Calculated properties

## CdHg3Se4 (P-43m)
DFT (PBEsol) results
remark: doubtful: it includes the strain energy of another functional's geometry
HgSe–CdSe mixing energy (F-43m endmembers as reference): 3.310 meV/atom